Calculated properties

Formula  Space group  Case  Functional  Remark  Net spin moment of the cell [μB]  Largest spin moment on one atom [μB]
half-Heusler TiPtGe  -  Y dopant on a Ti site (YTi), 1 in 8  mBEEF  doubtful: the moment doesn't fit the electron count, so bands are partly filled on this k-mesh  0.737  0.094
cotunnite hafnia  Pnma  Gd dopant on a Hf site (GdHf), 6.25% Gd  PBEsol  doubtful  6.209  6.790
ScNiAlO4  Imma  neutral O monovacancy (VO) (4-fold site), 28-atom cell  r2SCAN  not the ground state  8  1.667
Ga8Te3Se5  P3m1  P substituting for Se (site 5 of 5), 6.67% P  HSE06+D3(BJ)  doubtful  0.500  0.121
CsCrTe2  R3m  neutral Cs vacancy, 28-atom cell  revTPSS  doubtful: the moment doesn't fit the electron count, so bands are partly filled on this k-mesh  20.4  3.229
Cu2CrSe4  -  Al dopant on a Cu site (AlCu) in a sheet, 1 in 8  HSE06  -  2  2.295
Mg2Si  Fm-3m  Nb substituting for Mg, 3.85% Nb  PBEsol  doubtful: the moment doesn't fit the electron count, so bands are partly filled on this k-mesh  1.525  0.620
In3Ga3As2Sb4  P3m1  neutral Ga monovacancy (VGa) (site 3 of 3), 36-atom cell  r2SCAN  doubtful  0.480  0.071
Sr6SeTe5  C2/m  Bi dopant on a Te site (BiTe) (site 1 of 3), 1 in 15  r2SCAN+D3(BJ)  -  1  0.514
silver tetracyanoborate  P-43m  Ni dopant on a N site (NiN), 1 in 16  PBEsol  -  1  0.298
Ca5Ge3O11  P-1  P dopant on an O site (PO) (site 4 of 11), 1 in 22  r2SCAN  -  1  0.413
TiO2-II  Pbcn  Ag substituting for Ti, 1 in 8  mBEEF  -  1.001  0.337